Calculated properties

* Sn2HgCdAg4S4Se4 (P1, #1): HSE06 energy relative to the composition-weighted average of Ag2CdSnS2Se2 and Ag2HgSnS2Se2 in their C2 forms 0.007 meV per atom